Formula; Symmetry; Case; Functional; Remark; Result
Nb-Ru-Rh-Al compound NbRuRhAl; P4mm; (110) face, film 6.3 angstroms in thickness; GGA-PBEsol; -; electronic density of states near the Fermi level (within about 0.2 eV) 0.601 states/eV per atom
Mg-Cu compound Mg5Cu; P-62m; (10-10) face, film 9.2 angstroms in thickness; LDA; -; electronic density of states near the Fermi level (within about 0.2 eV) 0.419 states/eV per atom
GaGe2Bi; I-42d; (110) surface, 6.4 Å film; TM; doubtful; electronic density of states near the Fermi level (within about 0.2 eV) 0.341 states/eV per atom
Nb-V-Pd compound Nb6VPd; I4/mmm; (100) face, film 11.4 angstroms in thickness; SG4; -; electronic density of states near the Fermi level (within about 0.2 eV) 1.104 states/eV per atom
NiAgCu3; R3m; (11-20) surface, 3.9 Å film; r²SCAN; doubtful; "electronic density of states near the Fermi level (within about 0.2 eV) 0.527 states/eV per atom; spin polarisation near the Fermi level -28.35 %"
tantalum chromium aluminum carbide (TaCrAlC); P-6m2; (11-20) face, film 7.4 angstroms in thickness; HSE12s; -; "electronic density of states near the Fermi level (within about 0.2 eV) 0.293 states/eV per atom; spin polarisation near the Fermi level -17.49 %; largest single-site spin moment (m_max) 3.073 Bohr magnetons"
Fe-Co-Ni compound Fe3CoNi; -; (11-20) thin film, about 7 Å thick, with ruthenium in place of the outermost iron; r²SCAN; -; "electronic density of states near the Fermi level (within about 0.2 eV) 0.727 states/eV per atom; spin polarisation near the Fermi level -55.52 %; largest single-site spin moment (m_max) 2.992 Bohr magnetons"
MAX-phase V2GaC; -; -; GAM; -; electronic density of states near the Fermi level (within about 0.2 eV) 0.570 states/eV per atom
Sc-Zr-Ga compound Sc2ZrGa2; P4/mbm; (101) face, film 12.3 angstroms in thickness; HISS; doubtful: the cells may differ in a second way, such as a distortion that only some of them made, so their differences needn't come from the stated change; electronic density of states near the Fermi level (within about 0.2 eV) 0.693 states/eV per atom
Sc3TeSe(010) slab; P21/m; film 3.9 angstroms in thickness; GGA-PBEsol; -; electronic density of states near the Fermi level (within about 0.2 eV) 1.161 states/eV per atom
Mg-Ni-Ga compound MgNi2Ga; -; (110) thin film, about 8 Å thick, with tin in place of the outermost gallium; HSE; -; electronic density of states near the Fermi level (within about 0.2 eV) 0.420 states/eV per atom
Fe-Co-Pd compound FeCo5Pd; R3m; (11-20) face, film 3.8 angstroms in thickness; r²SCAN; -; "electronic density of states near the Fermi level (within about 0.2 eV) 0.897 states/eV per atom; spin polarisation near the Fermi level -67.04 %; largest single-site spin moment (m_max) 3.084 Bohr magnetons"